First-principles data

crystal & method & remark & thermal conductivity k at 300 K [W m-1 K-1] & electronic part of the thermal conductivity (κ$_{el}$) at 300 K [W m-1 K-1] & κ$_{ph}$ at 300 K [W m-1 K-1] \\
\hline
amorphous tantalum-titanium-nickel (38 at.% Ta, 37 at.% Ti and 25 at.% Ni) & r2SCAN & a learned potential made the glass; this method failed its lab check & 4.99 & 4.48 & 0.51 \\
amorphous tungsten-tantalum-boron (58 at.% W, 15 at.% Ta and 27 at.% B) & r2SCAN & a learned potential made the glass; this method failed its lab check & 4.83 & 4.27 & 0.56 \\
amorphous W53Zr28Al14Cu5 & r2SCAN & a learned potential made the glass; this method failed its lab check & 4.87 & 4.40 & 0.47 \\
amorphous tungsten-tantalum (79 at.% W and 21 at.% Ta) & r2SCAN & a learned potential made the glass; some cells are partly ordered; this method failed its lab check & 5.84 & 5.22 & 0.62 \\
amorphous Ni63Al29Ta8 & r2SCAN & a learned potential made the glass; some cells are partly ordered; this method failed its lab check & 6.06 & 5.38 & 0.68 \\
amorphous zirconium-tantalum-boron (60 at.% Zr, 14 at.% Ta and 26 at.% B) & r2SCAN & a learned potential made the glass; this method failed its lab check & 4.56 & 4.08 & 0.48 \\
amorphous Ta50N28B22 & r2SCAN & a learned potential made the glass; this method failed its lab check & 3.36 & 2.84 & 0.51 \\
amorphous tantalum-nitrogen (67 at.% Ta and 33 at.% N) & r2SCAN & a learned potential made the glass; some cells are partly ordered; this method failed its lab check & 3.80 & 3.30 & 0.50 \\